When K2Pb2Ti2O7 [P-3] is calculated with DFT (r2SCAN), the shear modulus is 19 GPa and the Young's modulus is 49 GPa.
When WP<sub>4</sub>O<sub>12</sub> [I-4] is calculated with DFT (r2SCAN), the shear modulus is 30 GPa and the Young's modulus is 78 GPa.